Calculated properties

bare β-Ga2O3(010), surface Ga atom (bonded to 4 O; level with the adsorbate-free surface's top heavy atom; one of 2 alike) beside intact adsorbed acetic acid, coverage 0.73 per nm²; r²SCAN ΔSCF on r²SCAN+rVV10 geometries (remark: its lab check passed, but had no case like this; the surface is metastable, as it has a lower form; at best metastable, as a reacted form is lower; a bond of the surface opens); gallium 2p3/2 core-electron binding energy shift (ΔCEBE) from the same level in the substrate: 0.03 eV; Ga 2p3/2 BE shift from the substrate line (initial-state part only): -0.02 eV; final-state contribution to the Ga 2p3/2 core-level shift relative to the substrate peak: 0.05 eV
bare GaN(10-10), surface Ga atom (bonded to 3 N, and to O of the adsorbate; level with the adsorbate-free surface's top heavy atom) beside intact adsorbed acetylacetone (enol), coverage 1.01 per nm²; HSE06 ΔSCF on r²SCAN+rVV10 geometries (remark: its lab check passed, but had no case like this; at best metastable, as a reacted form is lower); gallium 2p3/2 core-electron binding energy shift (ΔCEBE) from the same level in the substrate: 0.32 eV
a-InGaZnO4 with OH coverage of 6.9 nm⁻², surface Ga atom (bonded to 3 O, and to N of the adsorbate; 1.1 Å below the adsorbate-free surface's top heavy atom) beside intact adsorbed SiH2(NHtBu)2, surface coverage 0.43 nm⁻²; r²SCAN ΔSCF on r²SCAN+rVV10 geometries (remark: its lab check passed, but had no case like this; one small patch, and a learned potential made the glass; the surface is metastable, as it has a lower form; a bond of the surface opens); gallium 2p3/2 core-electron binding energy shift (ΔCEBE) from the same level in the substrate: 0.56 eV; Ga 2p3/2 BE shift from the substrate line (initial-state part only): 0.34 eV; final-state contribution to the Ga 2p3/2 core-level shift relative to the substrate peak: 0.22 eV
clean (110)-oriented GaAs surface, surface Ga atom (bonded to 3 As, and to O of the adsorbate; 0.3 Å below the adsorbate-free surface's top heavy atom) beside the adsorbed product of the step MeOH → OMe* + H* (MeOH dissociates at a bond to H), surface coverage 0.74 nm⁻²; HSE06 ΔSCF on r²SCAN+rVV10 geometries (remark: its lab check passed, but had no case like this; the product may have lower forms); gallium 2p3/2 core-electron binding energy shift (ΔCEBE) from the same level in the substrate: -0.20 eV